Calculations on hexagonal Fe$_2$CoPd intermetallic (No. 187) with PBEsol yield a density of 9.489 g/cm³, a mean distance to the nearest neighbour of 2.494 Å, a lattice constant a of 2.613 Å, a lattice constant c of 8.198 Å and a mean distance from the Pd site to its 12 nearest neighbours of 2.626 Å. Calculations on orthorhombic KInTe (potassium indium telluride) (No. 63) with PBEsol yield a density of 4.338 g/cm³, a mean distance to the nearest neighbour of 3.112 Å, a lattice constant a of 4.357 Å, a lattice constant b of 18.53 Å, a lattice constant c of 5.339 Å and a mean distance from the Te site to its 2 nearest neighbours of 2.937 Å. With r2SCAN, we obtain for monoclinic C$_7$Si$_5$ (No. 6) a density of 3.313 g/cm³, a mean distance to the nearest neighbour of 1.729 Å, a lattice constant a of 4.157 Å, a lattice constant b of 2.684 Å, a lattice constant c of 10.08 Å and a β of the conventional cell of 90.67 °. With r2SCAN, we obtain for tetragonal Ta$_3$Co$_2$Cu intermetallic (No. 123) a density of 14.17 g/cm³, a mean distance to the nearest neighbour of 2.664 Å, a lattice constant a of 2.777 Å, a lattice constant c of 11.01 Å and a mean distance from the Ta site to its first shell of neighbours of 2.823 Å.